Computed values

With GGA-PBEsol, we obtain for Se<sub>Br</sub> in RhTe<sub>6</sub>Br<sub>3</sub> [R-3c] (1 in 12) (remark: doubtful: it includes the strain energy of another functional's geometry) a substitution energy of 1.6 eV.